First-principles data

pristine Co(0001), F atom (in F4S; bonded to S; F-S 1.55 Å; one of 2 alike) of reacted SF6 (split into F4S (on Co) and 2 × F (on Co)), coverage 1.19 × 10¹⁴ cm⁻²
functional: r²SCAN on r²SCAN+rVV10 geometries
remark: other products may be lower; a charge-transfer final state, so the main line may lie higher
Bader charge of F with the core hole (hole charge included): 0.01 e
ΔN_Bader of the adsorbate (core-hole state minus ground state, overestimates charge transfer): 0.90

free-standing (0001)-cut membrane of corundum-structured Al₂O₃ (R3̄c) comprising 4 cationic layers, pristine surface, indexed using lattice parameters 4.8, 4.8 and 13.0 Å
functional: r²SCAN+rVV10
remark: not checked against measurements
⟨dM–O⟩ for surface μ_3-O: 1.79 Å
Bader partial charge averaged over surface oxygen atoms bridging 3 cations: -1.65 e